{"formula": "amorphous Ga-Zn oxide (Ga:Zn = 2:1)", "case": "O vacancy (charge +1; the missing O was bonded to 3 Ga; nearest metals Ga at 1.8 Å, Ga at 1.8 Å, Ga at 2.6 Å, Ga at 3.5 Å and Ga at 3.5 Å)", "xc": "DFT-r2SCAN", "remark": "not checked against measurements; a learned potential made the glass; this form is never the stable one in HSE06", "standard deviation of the whole ESR pattern from In, Ga and H hyperfine splittings [mT]": 97.1, "standard deviation of the whole ESR pattern from In, Ga and H hyperfine splittings (without the nucleus that adds most) [mT]": 10.3, "participation ratio of the spin (as a share of a cell of about 170 atoms)": 0.031}
{"formula": "reaction IrH(CO)4(g) → Ir(s) + 4 CO(g) + 1/2 H2(g)", "xc": "r2SCAN+rVV10//rev-vdW-DF2", "remark": "this method missed its lab check, putting depositions too far uphill", "electronic reaction energy [eV]": 2.79, "reaction free energy with each gas at 1 bar (200 °C) [eV]": 0.32, "reaction free energy with each gas at 1 bar (300 °C) [eV]": -0.15, "reaction free energy with each gas at 1 bar (400 °C) [eV]": -0.61}
{"formula": "*C2H6 → *C2H5 + *H on CoSi2(111) (Si-terminated)", "xc": "harmonic transition-state theory on optB88-vdW//rev-vdW-DF2", "remark": "the same calculation in rev-vdW-DF2 missed its lab check on barriers", "log10 of the forward rate constant in s⁻¹ (200 °C)": -1.4, "log10 of the forward rate constant in s⁻¹ (300 °C)": 0.8, "log10 of the forward rate constant in s⁻¹ (400 °C)": 2.3, "log10 of the backward rate constant in s⁻¹ (300 °C, per site at unit coverages)": 1.3, "log10 of the reaction probability per collision from the gas (300 °C)": -11.0}
{"formula": "dissociation of adsorbed Hf(NH)I2 into adsorbed Hf(NH)I and I on the Hf/N-terminated HfN(100) surface", "xc": "optB88-vdW//rev-vdW-DF2", "remark": "this method puts whole depositions too far uphill; the program warned about an electronic state", "reaction energy (each species adsorbed separately) [eV]": -0.09}
{"formula": "dissociative electron capture by gaseous InCl(AsH3) to give In(AsH3) + Cl⁻", "xc": "CCSD(T)//ωB97X-D3(BJ)", "remark": "not checked against measurements", "thermochemical threshold energy at 0 K [eV]": 0.97}
{"formula": "the reaction CH3N* → CH2N* + H* on Al/Ir-terminated IrAl(110)", "xc": "harmonic transition-state theory on optB88-vdW//rev-vdW-DF2", "remark": "the same calculation in rev-vdW-DF2 missed its lab check on barriers", "log10 of the forward rate constant in s⁻¹ (200 °C)": 4.6, "log10 of the forward rate constant in s⁻¹ (300 °C)": 6.0, "log10 of the forward rate constant in s⁻¹ (400 °C)": 7.0, "log10 of the backward rate constant in s⁻¹ (300 °C, per site at unit coverages)": 3.2}
{"formula": "zinc monoselenide (ZnSe)", "sg": "F-43m, cubic", "case": "slip by 1/2[1-10] on the (111) plane, shuffle plane, 3% tension along the slip-plane normal, work done against that constant stress included", "xc": "DFT-r2SCAN", "remark": "not checked against measurements", "unstable stacking fault energy (also relaxed sideways) [mJ/m²]": 775, "fraction of the slip at the energy's maximum (also relaxed sideways)": 0.5}
{"formula": "Co-on-Al substitutional defect at a CsCl-type NiAl Σ5 (310)[001] symmetric tilt CSL boundary", "case": "GB solute coverage = 1.29 atoms nm⁻²", "xc": "PBEsol + Landauer transport", "remark": "the same calculation in r2SCAN missed its lab check on pure metals' clean boundaries; the functionals differ widely on the added resistance; what a magnetic solute adds depends strongly on the functional; may not be converged", "specific resistance of one spin channel alone (spin up) [fΩ m²]": 1.09, "specific resistance of one spin channel alone (spin down) [fΩ m²]": 1.54}
{"formula": "Ti(CH3CH(CH3)O)4 adsorbed on Si-terminated C54-TiSi2(111) precovered with 17.6 Ti per nm²", "case": "1.82 nm² cell", "xc": "rev-vdW-DF2", "remark": "an adsorbed state may be short-lived", "shortest bond from adsorbate Ti to surface Ti [Å]": 2.66, "shortest bond from adsorbate O to surface Ti [Å]": 2.02, "shortest bond from adsorbate C to surface Ti [Å]": 2.67, "longest C-C bond length within the adsorbate [Å]": 1.53, "longest Ti-O bond length within the adsorbate [Å]": 2.22, "longest C-O bond length within the adsorbate [Å]": 1.46}
{"formula": "Cu(fcc)/Mo(bcc, 2 ML)/Cu(fcc) stack in the (111)/(110)/(111) orientation", "case": "layers given from bottom to top, coincidence supercell of 10:8:10 surface cells, strain ≤ 1.1%, close-packed directions rotated by 6° then 6° from one crystal to the next, leads in twin orientation", "xc": "DFT-r2SCAN", "remark": "an idealized interface", "net Bader charge per area of the lower Cu [e/nm²]": -2.2, "net Bader charge per area of the Mo [e/nm²]": 4.3, "net Bader charge per area of the upper Cu [e/nm²]": -2.2}
{"formula": "the reaction Rh(cyclo[CH2CH2CHCHCH2CHCHCH])(acac)* → Rh(acac)* + cyclo[CH2CH2CHCHCH2CHCHCH]* on Rh(111)", "case": "acac: acetylacetonate", "xc": "harmonic transition-state theory on r2SCAN+rVV10//rev-vdW-DF2", "remark": "the same calculation in rev-vdW-DF2 missed its lab check on barriers; the path may rise further; only an estimate, as no saddle converged; the slab's lower magnetic state isn't used", "log10 of the forward rate constant in s⁻¹ (200 °C)": -4.8, "log10 of the forward rate constant in s⁻¹ (300 °C)": -1.4, "log10 of the forward rate constant in s⁻¹ (400 °C)": 1.1, "log10 of the backward rate constant in s⁻¹ (300 °C, per site at unit coverages)": 1.6}
{"formula": "TiAl3", "sg": "I4/mmm", "case": "interstitial O, another low site, O next to 3 Al and 1 Ti, 1.61 Å from the nearest ideal Al site", "xc": "PBEsol on rescaled r2SCAN geometries", "remark": "not checked against measurements", "relative energy (above r2SCAN's most stable site, which has O next to 3 Al and 2 Ti; without zero-point energy) [eV]": 0.18}
{"formula": "hydroxylated m-ZrO2(-111) slab carrying 4.5 bridging OH per nm²", "case": "inhibitor layer of (dimethylamino)trimethylsilane (bound by SiMe3(NMe2) + H* → SiC3H9* + C2H7N), cell footprint 1.33 nm²", "xc": "optB88-vdW//r2SCAN+rVV10", "remark": "r2SCAN+rVV10 missed its lab check on layers' densities and losses", "saturation coverage (until sites run out or further molecules gain over 0.5 eV less than the first) [molecules per nm²]": 3.0}
{"formula": "Ti-doped t-ZrO2 (P42/nmc, 6.25% Ti on cation sites)", "case": "epitaxially strained to the (001) plane of the polar phase at -1% biaxial strain, in its own lowest-energy orientation, single Zr30Ti2O64 SQS", "xc": "r2SCAN+rVV10", "mean Born effective charge of Ti [e]": 5.16, "mean Born effective charge of Zr [e]": 5.47, "mean Born effective charge of O [e]": -2.72}
{"formula": "free-standing (100) slab of antipolar orthorhombic (Pbca) HfO2 with 6 cation layers", "case": "Miller indices referred to a 10.0 × 5.2 × 5.0 Å cell, clean surface", "xc": "one-shot HSE06 on r2SCAN+rVV10 orbitals and geometries", "remark": "this method missed its lab check; the k-mesh can miss a band edge", "ionisation energy (from the bulk band edge, mean of both faces) [eV]": 8.74}
{"formula": "a-Al2O3 (7.2 OH/nm²)", "case": "reaction O-H* + SiMe2(C2H4CF3)(NMe2) → O-SiMe2(C2H4CF3)* + HNMe2 (SiMe2(C2H4CF3)(NMe2) = (dimethylamino)dimethyl(3,3,3-trifluoropropyl)silane), supercell area 1.11 nm², p_gas = 10 Pa", "xc": "transition-state theory on rev-vdW-DF2//r2SCAN+rVV10", "remark": "this method missed its lab check on sticking probabilities; a higher saddle may lie on the way; one patch of a glass that a learned potential made; the saddle covers only part of the step; the slab has a lower form", "log10 of the net rate per site in s⁻¹, ignoring competing reactions (150 °C)": -1.7, "log10 of the net rate per site in s⁻¹, ignoring competing reactions (250 °C)": -2.5, "log10 of the net rate per site in s⁻¹, ignoring competing reactions (350 °C)": -3.0, "log10 of the net rate per site in s⁻¹, ignoring competing reactions (450 °C)": -3.3}
{"formula": "reaction Mo((CH3)3CN)2(N(CH3)2)2* → Mo((CH3)3CN)2(N(CH3)2)* + N(CH3)2* on Mo(111)", "xc": "harmonic transition-state theory on optB88-vdW//rev-vdW-DF2", "remark": "the same calculation in rev-vdW-DF2 missed its lab check on barriers", "log10 of the forward rate constant in s⁻¹ (200 °C)": 11.3, "log10 of the forward rate constant in s⁻¹ (300 °C)": 11.6, "log10 of the forward rate constant in s⁻¹ (400 °C)": 11.8, "log10 of the backward rate constant in s⁻¹ (300 °C, per site at unit coverages)": -6.4, "log10 of the reaction probability per collision from the gas (300 °C)": 0.0}
{"formula": "*Nb(CH3) → *Nb(CH2) + *H on NbSi2(10-12) (Si-terminated)", "xc": "RPBE//rev-vdW-DF2", "remark": "this method puts whole depositions too far uphill", "reaction energy (each species adsorbed separately) [eV]": 0.33}
{"formula": "N on O's site in amorphous InGaZnO4", "case": "at an O site originally bonded to Ga at 2.02 Å, In at 2.11 Å, In at 2.16 Å, In at 2.29 Å", "xc": "HSE06 (relaxed in HSE06)", "remark": "a learned potential made the glass; not checked against measurements, and a related check on crystals missed; one site in one model", "reaction energy of filling the O vacancy (negative if favourable) (from ½N2, charge 0 when empty and -1 when filled, Fermi level at the conduction band minimum) [eV]": 0.27, "reaction energy of filling the O vacancy (negative if favourable) (from ½N2, charge +2 when empty and -1 when filled, Fermi level at the conduction band minimum) [eV]": 0.83}
{"formula": "rutile (titanium(IV) oxide)", "case": "gallium dopant on a titanium site, charge 0, spin 1/2, about C1 symmetry, nucleus: Ga with 6 O at 1.93 to 2.04 Å, part of the defect, 2.04 Å from the atom with the most spin", "xc": "DD-PBE0 on HSE06 geometries", "quadrupole coupling eQVzz/h of ⁶⁹Ga [MHz]": -8.18, "net spin on the atom (in its Voronoi cell) [electrons]": -0.006}
{"formula": "aqueous oxidation of the Si-Si bond of SiH3-SiH3 (a cluster model of silicon) by H2O2 with HCl", "case": "+3 explicit H2O, [preassociated etchant] = 1 M, one-step oxidation", "xc": "ωB97M-V/SMD//B3LYP-D4", "remark": "this method missed its lab check", "Gibbs energy barrier at 25 °C (largest rise from the reactants or any minimum reached first) [kJ/mol]": 141.4, "log10 of the Eyring rate per bond in s⁻¹ (25 °C, 1 mol/L of preassociated etchant)": -12.0}
{"formula": "reaction Ti(NH3)CpCl3* → Ti(NH2)CpCl3* + H* on N/Ti-terminated TiN(100)", "xc": "r2SCAN+rVV10//rev-vdW-DF2", "remark": "the same calculation in rev-vdW-DF2 missed its lab check", "activation barrier from the adsorbed reactant [eV]": 0.50}
{"formula": "W(110) with 3.5 I per nm² on its terrace", "case": "etch step *WI3 + *I → WI4(g) (the W is an adatom, and takes I from the terrace), 1.13 nm² cell", "xc": "r2SCAN+rVV10", "remark": "other bonds change too", "W-I distance at the transition state (a bond that the reaction forms) [Å]": 3.39, "W-I distance at the transition state (a bond that the reaction breaks, shortest of 3) [Å]": 2.79, "W-I distance at the transition state (a bond that the reaction breaks, longest of 3) [Å]": 4.00, "lower bound on the transition state's imaginary frequency [cm-1]": 41}
{"formula": "elemental silicon (Si)", "case": "scandium on a lattice site, charge 0, spin 1/2, about Cs symmetry, nucleus: Si with 4 Si at 2.35 to 2.36 Å, 7.17 Å from the atom with the most spin, mean of 2 alike", "xc": "r2SCAN on HSE06 geometries", "remark": "sensitive to the k-mesh", "net spin on the atom (in its Voronoi cell) [electrons]": 0.009}
{"formula": "an O vacancy with added 2 H near the interface of amorphous Al2O3 on amorphous InGaZnO4", "case": "6.6 Å into the amorphous InGaZnO4 from interface 2", "xc": "DFT-HSE06", "remark": "one site in one model; a metastable level; the glass itself may hold the carrier; the passivant doesn't stay bonded at the defect; includes a wider rearrangement of the stack; this method missed its lab check", "transition level above valence band of amorphous InGaZnO4 (+3/+2) [eV]": 1.70}
{"formula": "fluorinated bixbyite-type In2O3(111) with 3.4 F atoms/nm² in bridge sites", "case": "surface F atom (bonded to 2 In; level with the surface's top heavy atom; one of 3 alike)", "xc": "PBEsol ΔSCF on r2SCAN+rVV10 geometries", "remark": "its lab check passed, but had no case like this", "core-level F 1s binding energy (from the vacuum level, calibrated to one measured line) [eV]": 689.25}
{"formula": "isolated K⁰–Pt⁰ atom pair", "case": "lowest state found, impact parameter b = 0, vs. E_cm", "xc": "scalar-relativistic LDA", "remark": "not checked against measurements; lacks spin-orbit coupling, which matters here", "distance of closest approach (at 1 eV) [Å]": 1.746, "distance of closest approach (at 3 eV) [Å]": 1.669, "distance of closest approach (at 10 eV) [Å]": 1.517, "distance of closest approach (at 30 eV) [Å]": 1.322, "distance of closest approach (at 100 eV) [Å]": 1.073}
{"formula": "Pca2_1 Hf0.5Zr0.5O2(111) ferroelectric capacitor with V-terminated VN(111) electrodes under short-circuit boundary conditions", "case": "cation-ordered monodomain film of 6 cation layers, rocksalt VN electrodes strained to the film lattice, sharp interfaces, P relative to cubic fluorite", "xc": "PBEsol on r2SCAN+rVV10 geometries", "remark": "the same calculation in r2SCAN+rVV10 missed its lab check; the electrode is strained by up to 6.9%; an electrode reconstructed; includes any change in the interface's bonding", "change in the electron barrier on polarization switching (pointing away from the electrode minus toward it) [eV]": 0.09}
{"formula": "antipolar orthorhombic (Pbca) HfO2 with Si on 12.5% of the cation sites, with the dopants clustered on neighbouring sites", "case": "Hf28Si4O64 supercell, cell shape and volume relaxed to zero stress", "xc": "DFT (LDA)", "remark": "not checked against measurements; the monoclinic phase is strongly distorted", "energy relative to the monoclinic phase [meV per formula unit]": 85.0}
{"formula": "reaction Si(OH)F2-SiH3 + HF (Si-Si cleavage, aqueous, Si cluster model)", "case": "3 additional explicit water molecules, 1 M etchant, associative mechanism", "xc": "LC-ωPBE-D3(BJ)/SMD//B3LYP-D4", "remark": "this method missed its lab check", "Gibbs energy of the reactant complex relative to the separated reactants (25 °C) [kJ/mol]": 21.5, "Gibbs energy of the first transition state relative to the separated reactants (Si-F forms and 2 H transfers, 25 °C) [kJ/mol]": 36.1, "Gibbs energy of the first intermediate relative to the separated reactants (adduct, 25 °C) [kJ/mol]": 21.6, "Gibbs energy of the second transition state relative to the separated reactants (Si-Si breaks, 25 °C) [kJ/mol]": 115.3, "Gibbs energy of the second intermediate relative to the separated reactants (with the bond broken and a new group on the center, 25 °C) [kJ/mol]": 94.1, "Gibbs energy of the third transition state relative to the separated reactants (3 H transfers, 25 °C) [kJ/mol]": 94.0}
{"formula": "aluminium nitride (AlN)", "case": "tungsten dopant on an aluminum site, net charge: +1, number of unpaired electrons: 2", "xc": "DFT-r2SCAN", "distance from W to N (the 3 nearest N) [Å]": 1.98, "stretching force constant between W and N (the 3 nearest N) [eV/Å²]": 15.8, "distance from W to N (the 4th nearest N) [Å]": 2.07, "stretching force constant between W and N (the 4th nearest N) [eV/Å²]": 9.8}
{"formula": "hafnium zirconate (HfZrO4)", "sg": "Pc, monoclinic", "case": "interstitial chromium, ordered phase of the alloy, lowest-energy point on the hopping path", "xc": "DFT-PBEsol", "remark": "a rival form or path lies close; not checked against measurements", "relaxation volume (charge 0) [Å³]": 10.7}